Simulation summary

IrTiO3 (R3) | LAK | DOS within ~0.2 eV of E_F 0.695 states/eV per atom | maximum site-projected spin moment 0.542 μ_B
ordered CuS0.5Se0.5 (P-6m2) | AM05 | DOS within ~0.2 eV of E_F 0.682 states/eV per atom | average band velocity magnitude at E_F 4.658 10⁵ m/s
FeB2 (P6/mmm) | DFT-PBE | DOS within ~0.2 eV of E_F 0.654 states/eV per atom | average band velocity magnitude at E_F 3.348 10⁵ m/s | spin polarisation near the Fermi level -47.97 % | maximum site-projected spin moment 0.625 μ_B
NbVN2 (P3m1), at 1.5 GPa | DFT-PBE | DOS within ~0.2 eV of E_F 0.546 states/eV per atom | average band velocity magnitude at E_F 2.656 10⁵ m/s
hexagonal close-packed Zn | DFT (LDA) | DOS within ~0.2 eV of E_F 0.190 states/eV per atom | average band velocity magnitude at E_F 13.78 10⁵ m/s
ZnPb2SiO5 (P3m1) | DFT-PBE | DOS within ~0.2 eV of E_F 0.119 states/eV per atom
Co5Ni (P2/m), -0.75% biaxial strain in the (001) plane | DFT-PBEsol | DOS within ~0.2 eV of E_F 1.083 states/eV per atom | spin polarisation near the Fermi level -71.83 % | maximum site-projected spin moment 1.638 μ_B | mean in-plane stress (negative in compression) -4.077 GPa
PtCo3GeSi3 (Pm) | DFT-PBE (remark: doubtful) | DOS within ~0.2 eV of E_F 0.330 states/eV per atom